At the r2SCAN level, the 13 O atoms (those within 4 Å of the defect) at an O vacancy (charge +2; the missing O was bonded to 2 Ga and 2 Zn; nearest metals Ga at 2.2 Å, Zn at 2.4 Å, Ga at 2.4 Å, Zn at 2.7 Å and Zn at 2.8 Å) in a-Ga-Zn-O (cation ratio Ga:Zn = 2:1) (remark: not checked against measurements; a learned potential made the glass; without the cell's charged background, about 0.2 eV higher per unit of positive charge) shows a mean O 1s ΔBE (initial state, same atoms, defective minus defect-free) of 0.26 eV.
According to r2SCAN, the 11 O atoms (those within 4 Å of the defect) at interstitial H (charge -1; as H on metal; nearest metals In at 1.7 Å, In at 2.0 Å, In at 3.0 Å, In at 3.3 Å and In at 3.4 Å) in a-In-Ga-O (cation ratio In:Ga = 3:1) (remark: not checked against measurements; a learned potential made the glass; usually not the lowest form at this charge; without the cell's charged background, about 0.2 eV higher per unit of positive charge) has a mean O 1s ΔBE (initial state, same atoms, defective minus defect-free) of -0.14 eV.
At the r2SCAN level, the 8 non-hydroxyl O atoms (those within 4 Å of the defect) at interstitial H (charge -1; as a hydroxyl; nearest metals Ga at 2.3 Å, Zn at 2.4 Å, In at 2.9 Å, Zn at 3.1 Å and In at 3.3 Å) in amorphous In-Ga-Zn oxide (In:Ga:Zn = 2:1:2) (remark: not checked against measurements; a learned potential made the glass; the structure isn't a minimum in HSE06; metals trap two of the electrons, and in HSE06 such forms are almost never as stable as charge +1; includes a lasting rearrangement of the glass; without the cell's charged background, about 0.2 eV higher per unit of positive charge) shows a mean O 1s ΔBE (initial state, same atoms, defective minus defect-free) of 0.06 eV.
At the r2SCAN level, the 12 O atoms (those within 4 Å of the defect) at an O vacancy (charge 0; the missing O was bonded to 3 Ga; nearest metals Ga at 1.5 Å, Ga at 1.6 Å, Ga at 2.4 Å, In at 3.4 Å and Ga at 3.4 Å) in a-In-Ga-O (cation ratio In:Ga = 1:1) (remark: not checked against measurements; a learned potential made the glass) shows a mean O 1s ΔBE (initial state, same atoms, defective minus defect-free) of 0.00 eV.
According to r2SCAN, the 10 O atoms (those within 4 Å of the defect) at interstitial H (charge -1; as H on metal; nearest metals Ga at 1.7 Å, Zn at 1.7 Å, Ga at 2.6 Å, Zn at 2.9 Å and Zn at 3.3 Å) in amorphous Ga-Zn oxide (Ga:Zn = 1:2) (remark: not checked against measurements; a learned potential made the glass; usually not the lowest form at this charge; without the cell's charged background, about 0.2 eV higher per unit of positive charge) has a mean O 1s ΔBE (initial state, same atoms, defective minus defect-free) of 0.13 eV.
At the r2SCAN level, the 12 non-hydroxyl O atoms (those within 4 Å of the defect) at interstitial H (charge -1; as a hydroxyl; nearest metals Ga at 2.4 Å, In at 2.5 Å, In at 2.6 Å, In at 2.6 Å and In at 2.9 Å) in a-In-Ga-O (cation ratio In:Ga = 2:1) (remark: not checked against measurements; a learned potential made the glass; it may ionize in a larger cell; metals trap two of the electrons, and in HSE06 such forms are almost never as stable as charge +1; without the cell's charged background, about 0.2 eV higher per unit of positive charge) shows a mean O 1s ΔBE (initial state, same atoms, defective minus defect-free) of 0.03 eV.
At the r2SCAN level, the 12 O atoms (those within 4 Å of the defect) at an O vacancy holding one H (charge -1; as H on metal; the missing O was bonded to 4 In; nearest metals In at 2.2 Å, In at 2.3 Å, In at 2.5 Å, In at 2.6 Å and Ga at 3.5 Å) in non-crystalline In–Ga–Zn oxide with [In]:[Ga]:[Zn] = 3:1:1 (remark: not checked against measurements; a learned potential made the glass; it may ionize in a larger cell; metals trap two of the electrons, and in HSE06 such forms are almost never as stable as charge +1; without the cell's charged background, about 0.2 eV higher per unit of positive charge) shows a mean O 1s ΔBE (initial state, same atoms, defective minus defect-free) of 0.03 eV.
At the r2SCAN level, the 14 O atoms (those within 4 Å of the defect) at an O vacancy holding one H (charge -1; as H on metal; the missing O was bonded to 2 In and 2 Zn; nearest metals In at 1.4 Å, In at 2.3 Å, Zn at 2.4 Å, Zn at 3.1 Å and Zn at 3.1 Å) in non-crystalline In–Ga–Zn oxide with [In]:[Ga]:[Zn] = 2:1:3 (remark: not checked against measurements; a learned potential made the glass; it may ionize in a larger cell; metals trap two of the electrons, and in HSE06 such forms are almost never as stable as charge +1; without the cell's charged background, about 0.2 eV higher per unit of positive charge) shows a mean O 1s ΔBE (initial state, same atoms, defective minus defect-free) of -0.15 eV.
At the r2SCAN level, the 15 O atoms (those within 4 Å of the defect) at an O vacancy with one H 2.0 Å away (charge -1; as H on metal; the missing O was bonded to 1 In and 2 Ga; the metals nearest to the vacant site are Ga at 1.5 Å, In at 1.6 Å, Ga at 2.3 Å, Ga at 3.3 Å and Zn at 3.6 Å) in non-crystalline In–Ga–Zn oxide with [In]:[Ga]:[Zn] = 1:4:1 (remark: not checked against measurements; a learned potential made the glass; metals trap two of the electrons, and in HSE06 such forms are almost never as stable as charge +1; without the cell's charged background, about 0.2 eV higher per unit of positive charge) shows a mean O 1s ΔBE (initial state, same atoms, defective minus defect-free) of -0.13 eV.
At the r2SCAN level, the 12 O atoms (those within 4 Å of the defect) at an O vacancy holding one H (charge +1; as H on metal; the missing O was bonded to 2 Ga and 1 Zn; nearest metals Ga at 1.6 Å, Zn at 2.6 Å, Ga at 2.7 Å, Ga at 2.9 Å and Ga at 3.1 Å) in non-crystalline In–Ga–Zn oxide with [In]:[Ga]:[Zn] = 1:2:1 (remark: not checked against measurements; a learned potential made the glass; without the cell's charged background, about 0.2 eV higher per unit of positive charge) shows a mean O 1s ΔBE (initial state, same atoms, defective minus defect-free) of 0.13 eV.
According to r2SCAN, the 13 O atoms (those within 4 Å of the defect) at an O vacancy (charge +2; the missing O was bonded to 3 In and 1 Zn; nearest metals In at 2.3 Å, In at 2.5 Å, In at 2.6 Å, In at 2.8 Å and Zn at 2.9 Å) in a-In-Zn-O (cation ratio In:Zn = 2:1) (remark: not checked against measurements; a learned potential made the glass; includes a lasting rearrangement of the glass; without the cell's charged background, about 0.2 eV higher per unit of positive charge) has a mean O 1s ΔBE (initial state, same atoms, defective minus defect-free) of -0.16 eV.
According to r2SCAN, the 13 O atoms (those within 4 Å of the defect) at an O vacancy holding one H (charge +1; as H on metal; the missing O was bonded to 1 In and 2 Ga; nearest metals Ga at 1.8 Å, Ga at 1.9 Å, In at 2.1 Å, Ga at 3.0 Å and Ga at 3.3 Å) in a-In-Ga-O (cation ratio In:Ga = 1:2) (remark: not checked against measurements; a learned potential made the glass; without the cell's charged background, about 0.2 eV higher per unit of positive charge) has a mean O 1s ΔBE (initial state, same atoms, defective minus defect-free) of 0.26 eV.
According to r2SCAN, the 12 non-hydroxyl O atoms (those within 4 Å of the defect) at interstitial H (charge +1; as a hydroxyl; nearest metals In at 2.5 Å, In at 2.6 Å, Zn at 2.6 Å, In at 2.7 Å and Zn at 2.7 Å) in non-crystalline In–Ga–Zn oxide with [In]:[Ga]:[Zn] = 5:1:3 (remark: not checked against measurements; a learned potential made the glass; without the cell's charged background, about 0.2 eV higher per unit of positive charge) has a mean O 1s ΔBE (initial state, same atoms, defective minus defect-free) of 0.09 eV.
According to r2SCAN, the 15 non-hydroxyl O atoms (those within 4 Å of the defect) at interstitial H (charge +1; as a hydroxyl; nearest metals Ga at 2.4 Å, Ga at 2.4 Å, Ga at 2.6 Å, Zn at 2.7 Å and Zn at 3.1 Å) in a-Ga-Zn-O (cation ratio Ga:Zn = 5:1) (remark: not checked against measurements; a learned potential made the glass; without the cell's charged background, about 0.2 eV higher per unit of positive charge) has a mean O 1s ΔBE (initial state, same atoms, defective minus defect-free) of 0.11 eV.
According to r2SCAN, the 84 O atoms in non-crystalline In–Ga–Zn oxide with [In]:[Ga]:[Zn] = 1:1:4 (undefected host, quenched structure no. 5) (remark: not checked against measurements; a learned potential made the glass) has an average initial-state chemical shift in O 1s binding energy for the 4 atoms coordinated to 2 Ga and 1 Zn, with respect to the mean over all oxygen atoms of 0.13 eV, an average initial-state chemical shift in O 1s binding energy for the 8 atoms coordinated to 1 Ga and 2 Zn, with respect to the mean over all oxygen atoms of -0.15 eV, an average initial-state chemical shift in O 1s binding energy for the 12 atoms coordinated to 1 Ga and 3 Zn, with respect to the mean over all oxygen atoms of 0.18 eV, an average initial-state chemical shift in O 1s binding energy for the 9 atoms coordinated to 2 In and 2 Zn, with respect to the mean over all oxygen atoms of 0.09 eV, a site-averaged initial-state O 1s core-electron binding energy (CEBE) shift in the 1 In + 1 Ga + 1 Zn coordination environment (9 sites, zero at the mean of all O) of -0.27 eV and a site-averaged initial-state O 1s core-electron binding energy (CEBE) shift in the 1 In + 1 Ga + 2 Zn coordination environment (8 sites, zero at the mean of all O) of 0.25 eV.
According to r2SCAN, the 10 O atoms (those within 4 Å of the defect) at interstitial H (charge -1; as H on metal; nearest metals Zn at 1.6 Å, Zn at 1.6 Å, Zn at 2.6 Å, Zn at 2.7 Å and Zn at 2.9 Å) in a-In-Zn-O (cation ratio In:Zn = 1:5) (remark: not checked against measurements; a learned potential made the glass; the structure isn't a minimum in HSE06; usually not the lowest form at this charge; includes a lasting rearrangement of the glass; without the cell's charged background, about 0.2 eV higher per unit of positive charge) has a mean O 1s ΔBE (initial state, same atoms, defective minus defect-free) of -0.08 eV.